Calculated properties

As_2O≡Ga• centre near the interface of Al2O3 on cation-terminated In0.5Ga0.5As(001), 0.5 Å into the In0.5Ga0.5As from interface 2, the lower cation-terminated (001) face of In0.5Ga0.5As against Al2O3, total charge -1, reaction: Ga-H → bare Ga + H in a nearby bond by r2SCAN meta-GGA (remark: one path at one site in one model; the bonds that change differ from those named; only H's modes are counted; not checked against measurements) => zero-point energy of the transition state minus that of the reactant state, with hydrogen -0.080 eV, zero-point energy correction to the forward activation energy, with deuterium -0.056 eV, ΔZPE of the reverse barrier with hydrogen -0.086 eV, ZPE correction to the reverse activation energy (D) -0.061 eV, zero-point vibrational energy (ZPVE) correction to the energy of reaction, with H 0.006 eV, ZPE correction to the reaction energy (D) 0.004 eV
Si-centred dangling bond with mixed Si₂Ge back-bonding near SiO2 on Si-strained Si0.75Ge0.25(110), 0.8 Å into the Si0.75Ge0.25 from interface 2, total charge +1, reaction: Si-H → bare Si + H in a nearby bond by r2SCAN meta-GGA (remark: one path at one site in one model; the products have a lower arrangement; only H's modes are counted; the same calculation in HSE06 missed its lab check) => zero-point energy of the transition state minus that of the reactant state, with hydrogen -0.071 eV, zero-point energy correction to the forward activation energy, with deuterium -0.050 eV, ΔZPE of the reverse barrier with hydrogen -0.069 eV, ZPE correction to the reverse activation energy (D) -0.049 eV, zero-point vibrational energy (ZPVE) correction to the energy of reaction, with H -0.001 eV, ZPE correction to the reaction energy (D) -0.001 eV
near-interface O vacancy at SiO2 on fully relaxed Si0.5Ge0.5(001), 0.1 Å into the Si0.5Ge0.5 from interface 1, total charge 0, reaction: Si-Si + H2 → Si-H + H-Si by r2SCAN meta-GGA (remark: one path at one site in one model; the reactants have a lower arrangement; only H's modes are counted; not checked against measurements) => zero-point energy of the transition state minus that of the reactant state, with hydrogen -0.077 eV, zero-point energy correction to the forward activation energy, with deuterium -0.054 eV, ΔZPE of the reverse barrier with hydrogen -0.124 eV, ZPE correction to the reverse activation energy (D) -0.087 eV, zero-point vibrational energy (ZPVE) correction to the energy of reaction, with H 0.047 eV, ZPE correction to the reaction energy (D) 0.033 eV
dangling bond on a germanium atom with two Ge and one O nearest neighbors, in the vicinity of the Al2O3/Ge(001) interface, 0.9 Å into the Ge from interface 1, the upper (001) face of Ge against Al2O3, total charge -1, reaction: Ge-H + H in a bond of the channel → bare Ge + H2 by r2SCAN meta-GGA (remark: one path at one site in one model; the reactants have a lower arrangement; only H's modes are counted; not checked against measurements) => zero-point energy of the transition state minus that of the reactant state, with hydrogen -0.087 eV, zero-point energy correction to the forward activation energy, with deuterium -0.061 eV, ΔZPE of the reverse barrier with hydrogen -0.016 eV, ZPE correction to the reverse activation energy (D) -0.011 eV, zero-point vibrational energy (ZPVE) correction to the energy of reaction, with H -0.071 eV, ZPE correction to the reaction energy (D) -0.050 eV